Calculated properties

| Formula | Symmetry | System | Method | Remark | Result |
|---|---|---|---|---|---|
| RuTi | Pm-3m | (110) surface, 10.7 Å film | SevenNet-0 (machine-learned potential) | - | surface energy σ 1.66 J/m² |
| AlCu (11-20) surface | No. 187 | 13.8 Å slab | GGA-PBE | doubtful: it includes the strain energy of another functional's geometry | surface energy σ 1.06 J/m² |
| lithium metagermanate | No. 36 | Si_Ge, 1 of 6 replaced | r²SCAN | - | a 9.545 angstrom; b-axis length 5.434 angstrom; cell parameter along the c axis 4.823 angstrom; doped-site bond distance d_avg, averaged over the 4 nearest neighbours 1.647 angstrom; volume change per atom -1.273 % |
| HfGe2TiO8 | I-4 | - | r2SCAN+D3(BJ)-ATM | - | formation energy -2.66 eV atom⁻¹ |
| hexagonal zinc(II) selenide | - | P_Se, +2% biaxial strain in the (0001) plane, 1/18 doping | PET-OMat-S (machine-learned potential) | - | substitutional energy 1.32 eV |
| Co2Fe3Ni | No. 123 | V_Ni^×, 24-atom simulation cell, with respect to the elemental phases | MACE-MPA-0 (machine-learned potential) | - | formation energy 1.42 eV |
| ZnCdO2 | P4/mmm | - | PBE+D3(BJ) | doubtful | DOS near EF (about ±0.4 eV) 0.044 states/eV per atom |
| AlZr2 | No. 140 | C_i^×, Al-rich environment, 24 atoms per supercell | PET-OMat-S (machine-learned potential) | - | formation energy -0.31 eV |